Calculations on a ferroelectric Pca2_1 Hf$_{0.5}$Zr$_{0.5}$O$_{2}$(001) film sandwiched between Ti-terminated TiN(111) electrodes under short-circuit conditions (8 cation planes thick, ordered alloy, rock-salt TiN strained to fit the film, single domain, polarization counted from cubic fluorite, with Si in place of all the outermost cations at its top interface, polarized away from the top interface) with LDA on r²SCAN+rVV10 geometries (remark: the same calculation in HSE06 missed its lab check; an interface reacted; the film became distorted at an interface) yield a conduction-band offset from the electrode Fermi level (P away from the interface) of 1.34 eV, an E$_{C}$ − E$_{F}$ at the interface that the polarisation points towards of 0.21 eV, a hole Schottky barrier height with polarization pointing away from the interface of 2.65 eV and a hole barrier height for polarization directed toward the interface of 3.78 eV.
Calculations on a shorted capacitor of wurtzite Al0.67Sc0.33N (0001) between Mo(110) electrodes (8 cation planes thick, ordered alloy with zigzag chains of the rarer cation, bcc Mo strained to fit the film, abrupt single-domain model, with Ta in place of the metal of the electrode's first plane at its top interface, polarized away from the top interface) with LDA on r²SCAN+rVV10 geometries (remark: the same calculation in HSE06 missed its lab check) yield a conduction-band offset from the electrode Fermi level (P away from the interface) of 0.53 eV, an E$_{C}$ − E$_{F}$ at the interface that the polarisation points towards of 1.16 eV, a hole Schottky barrier height with polarization pointing away from the interface of 2.31 eV and a hole barrier height for polarization directed toward the interface of 1.68 eV.